First-principles data

With r2SCAN with spin-orbit coupling, by independent particles and with the shift to G0W0's gap, where absorption reaches 1 per μm, we obtain for ordered CdTe0.5Se0.5 (space group P-4m2, tetragonal) (gap: G0W0, wavelength: 589, thickness: 500) an absorption onset (α = 1 μm⁻¹) with SOC of 1.47 eV.